| Compound | Symmetry | System | Theory | Remark | Result |
|---|---|---|---|---|---|
| MgTi4InN2 | P-6m2 | (11-20) surface, 7.6 Å film | r²SCAN | - | workfunction 3.47 eV |
| Y$_3$Cu$_4$Si$_4$ | C2/m, no. 12 | - | GGA-PBEsol | - | unit-cell parameter a 7.658 Å; cell length b 13.54 Å; cell length c 4.095 Å |
| In$_5$GaP$_5$As | Cm, no. 8 | substitutional Te impurity at the P site (site 5 of 5), 1 in 15 | r²SCAN | - | unit-cell parameter a 15.43 Å; cell length b 4.207 Å; cell length c 9.938 Å; average of the 4 shortest interatomic distances from the doping site 2.827 Å; ΔV/V (per-atom volumes) 2.695 % |
| RbNaPtAs$_2$ | C2/c, no. 15 | neutral Li interstitial defect, 30-atom cell | HSE | - | calculated largest gap near E$_F$ 0.705 eV; calculated E$_{gap}$ (HOMO-LUMO) 0.000 eV |
| AlB2-type YB2 | P6/mmm | Nb substituting for Y, 1 in 18 | vdW-DF-cx | doubtful: it includes the strain energy of another functional's geometry | ΔE$_{sub}$ -0.52 eV |
| Au$_3$Ga$_2$Al | - | thin (001)-oriented layer, about 10 Å thick ({001} on the underlying tetragonal axes), with Pt for the outermost Au | HSE | - | workfunction 4.61 eV |
| ScAgSe$_2$ | P$\bar{3}$m1, no. 164 | substitutional Ti impurity at the Sc site, 1 in 9 | GGA-PBEsol | doubtful: the moment doesn't fit the electron count, so bands are partly filled on this k-mesh | total spin moment m$_s$ of the cell 0.554 Bohr magnetons; maximum atom-resolved spin moment 0.417 Bohr magnetons |
| Ge$_{11}$Si | C2, no. 5 | - | rev-vdW-DF2 | - | calculated E$_{gap}$ (HOMO-LUMO) 0.120 eV |
| Cs2AgCuO4 | Amm2 | (010) surface, 5.2 Å film | r2SCAN+rVV10 | - | electron affinity 1.78 eV |
| BaCaMn$_2$O$_5$ | P4/mmm, no. 123 | substitutional Na impurity at the Ca site, 1 in 4 | PBEsol+DMFT | not the ground state | max. long-lived d moment (PM state) 3.719 Bohr magnetons; maximum equal-time d-shell moment 3.837 Bohr magnetons |
| Pb3Sn2HgTe6 | Pm | As substituting for Te (next to 5 Pb and 1 Sn), 1 in 12 | r²SCAN | doubtful: the cells may differ in a second way, such as a distortion that only some of them made, so their differences needn't come from the stated change | ΔE$_{sub}$ 0.99 eV |
| stannite Cu2ZnGeSe4 | I-42m | Sb substituting for Se, 1 in 16 | HSE | doubtful: the k-mesh, or the interpolation on it, may be too coarse | ΔE$_{sub}$ 1.70 eV |
| Ba$_3$Ti$_2$MnO$_9$ | P$\bar{3}$m1, no. 164 | - | DD-r2SCANH | - | total magnetic moment per atom 0.20 μ_B/atom |
| Ca2Pd3Al4Ge | P-4m2 | - | optB88-vdW | - | density of states within about 0.4 eV of the Fermi energy 0.458 states/eV per atom |
| Ba$_2$RuAlO$_6$ | Fm$\bar{3}$m, no. 225 | - | r²SCAN | not the ground state | Hill-averaged shear modulus G$_H$ 102.9 GPa; Hill-averaged Young's modulus 258.1 GPa; C$_{11}$ 268.3 GPa; C$_{12}$ 128.6 GPa; C$_{44}$ 133.3 GPa; maximum atom-resolved spin moment 1.689 Bohr magnetons |
| Mg4STe3 | Pmm2 | - | AM05 | - | calculated largest gap near E$_F$ 1.857 eV; calculated E$_{gap}$ (HOMO-LUMO) 1.857 eV |